Computed values

Task: estimate the HSE06 hybrid DFT result for cubic Cs2Sn2S5 in P-43m.
Answer: calculated least direct gap 3.14 eV

Task: estimate the an independent-particle absorption spectrum (r²SCAN+rVV10, shifted to HSE06's gap) result for trigonal KAu3Te2 in P-3m1.
Answer: birefringence at 589 nm 0.469, refractive index at 589 nm 3.60 and calculated height of the onset of absorption above the band gap 0.70 eV

Q: What does r²SCAN+rVV10, for the best-conducting or the mean polarisation give for tetragonal Tl2Te2Br in I4/mmm?
A: The energy of the lowest plasmon for the best-conducting or the mean polarisation is 2.54 eV.

Task: estimate the r2SCAN meta-GGA result for hexagonal ZrTi2 in P6/mmm.
Answer: net magnetic moment 0.00 μB per atom